| compound | symmetry | theory | second-order elastic constant C11 [GPa] | second-order elastic constant C12 [GPa] | second-order elastic constant C13 [GPa] | second-order elastic constant C22 [GPa] | second-order elastic constant C23 [GPa] | second-order elastic constant C33 [GPa] |
|---|---|---|---|---|---|---|---|---|
| IrAsP | P2_1 | r2SCAN | 352 | 84.4 | 93.5 | 446 | 79.9 | 378 |